Within DFT-PBE, CuBa2S3 in P-6 (remark: doubtful: the average over energy may be far from the value at the Fermi level itself, and can even change the other way) is found to have a DOS near EF (about ±0.2 eV) of 0.664 states/eV per atom and a spin polarisation of the electronic states near the Fermi level of -39.45 %.
Zr3LaSi4 in Pm was studied in DFT-r2SCAN, where its DOS near EF (about ±0.2 eV) equals 0.427 states/eV per atom.
Co3Fe3Si2 in R3m (-3% biaxial strain in the (0001) plane) was studied in DFT-PBEsol (remark: doubtful), where its DOS near EF (about ±0.2 eV) equals 0.513 states/eV per atom and its spin polarisation of the electronic states near the Fermi level equals -15.84 %.
Within MS2, Si7C in Amm2 (-3.6% biaxial strain in the (001) plane) is found to have a DOS near EF (about ±0.2 eV) of 0.065 states/eV per atom.
LiGaTe2 in R3m was studied in r2SCAN+rVV10, where its DOS near EF (about ±0.2 eV) equals 0.404 states/eV per atom and its mean Fermi velocity ⟨vF⟩ equals 6.111 10⁵ m/s.
Within LDA (VWN), AlNbC2 in P3m1 is found to have a DOS near EF (about ±0.2 eV) of 0.165 states/eV per atom and a mean Fermi velocity ⟨vF⟩ of 4.097 10⁵ m/s.
Within DFT-PBEsol, HfSi2 in Fm-3m is found to have a DOS near EF (about ±0.2 eV) of 0.742 states/eV per atom, a mean Fermi velocity ⟨vF⟩ of 5.256 10⁵ m/s and a ΔE (vs. Cmcm phase) of 872.5 meV/atom.
D022 TiAl3 in I4/mmm was studied in DFT (LDA), where its DOS near EF (about ±0.2 eV) equals 0.426 states/eV per atom and its mean Fermi velocity ⟨vF⟩ equals 4.642 10⁵ m/s.